Calculated properties

optB88-vdW//r2SCAN+rVV10 predicts that trimethylgallium adsorbed on a full inhibitor layer of aniline (bound by aniline + OH* → C6H6N* + H2O; 4.5 per nm²) on amorphous Al2O3 with 7.2×10¹⁴ OH/cm² (simulation cell cross-section 1.11 nm²) (remark: not checked against measurements; one patch of a glass that a learned potential made; the slab has a lower form) has a ΔE_ads for the molecularly adsorbed state (negative = stable) of -0.51 eV.

rev-vdW-DF2//r2SCAN+rVV10 predicts that trichloro(cyclopentadienyl)hafnium adsorbed on bare C54-TiSi2(001) (1.57 nm² cell) (remark: not checked against measurements; includes a rearrangement of the surface; the slab has a lower form) has a ΔE_ads for the molecularly adsorbed state (negative = stable) of -2.72 eV.

r2SCAN+rVV10 predicts that tetrakis(tert-butoxo)hafnium adsorbed on a full inhibitor layer of butanethiol (bound by BuSH → C4H9S* + ½ H2; 5.7 per nm²), less one molecule per cell, on clean Ru(0001) surface (simulation cell cross-section 1.57 nm²) (remark: not checked against measurements) has a ΔE_ads for the molecularly adsorbed state (negative = stable) of -0.83 eV.

optB88-vdW//r2SCAN+rVV10 gives tricarbonyl(trimethylenemethane)ruthenium adsorbed on a full inhibitor layer of trichloro(propyl)silane (bound by Si(nPr)Cl3 → SiC3H7Cl2* + Cl*; 1.7 per nm²) on bare TiN(100) surface (simulation cell cross-section 1.78 nm²) (remark: not checked against measurements) a ΔE_ads for the molecularly adsorbed state (negative = stable) of -1.19 eV.